Simulation summary

Crystal	Space group	System	experiment	Method	Remark	Surface energy [J/m2]
Sc2Pb	P63/mmc	(10-10) surface, 8.9 Å film	-	DFT-PBE	-	1.00
PdNiGeSi (100)	#31	slab thickness = 3.4 Å	-	DFT-PBE	doubtful: it includes the strain energy of another functional's geometry	1.24
Zr$_2$Ir (101)	#140	slab thickness = 10.6 Å	-	PET-OMAD-S (machine-learned potential)	-	1.81
ε-Ag3Sn	Pmmn	(100) surface, 9.6 Å film	-	PET-MAD-S 1.6 (machine-learned potential)	-	0.72
Rh (001)	-	slab thickness = 23.0 Å	-	WC	doubtful: it includes the strain energy of another functional's geometry	2.79
PdNiSi$_2$ (010)	#26	slab thickness = 11.9 Å	-	DFT-PBEsol	doubtful: it includes the strain energy of another functional's geometry	2.12
Pb$_5$S$_4$Te (110)	#12	slab thickness = 8.2 Å	-	DFT-PBE	-	0.29
Ga$_3$Al$_2$AsSb$_4$ (100)	#44	slab thickness = 8.6 Å	-	DFT-PBEsol	-	0.59
Ga$_3$As$_2$Sb (010)	#44	slab thickness = 18.5 Å	-	DFT-PBEsol	-	0.69
AgCuSn (001)	#139	slab thickness = 6.4 Å	-	DFT-PBEsol	doubtful: it includes the strain energy of another functional's geometry	0.53
Al$_2$AsSb (11$\bar{2}$0)	#156	slab thickness = 6.3 Å	-	PET-OMAD-S (machine-learned potential)	-	0.60
WSiC$_2$ (11$\bar{2}$0)	#160	slab thickness = 9.3 Å	-	PET-OMAD-S (machine-learned potential)	-	2.25
MgSc2V2Cd	Cmmm	(100) surface, 3.8 Å film	-	DFT-PBEsol	-	1.26
PtNiGe$_2$ (100)	#31	slab thickness = 3.6 Å	-	DFT-PBEsol	-	1.16
B1 CdO (001)	-	slab thickness = 4.7 Å	CdO (Fm-3m): mean surface energy 0.5 J/m² (rough surface enthalpy from heat of dissolution of powder, heat of solution calorimetry)	WC	doubtful: it includes the strain energy of another functional's geometry	0.69
TaNbO$_5$ (010)	#11	slab thickness = 7.7 Å	-	DFT-PBEsol	-	0.69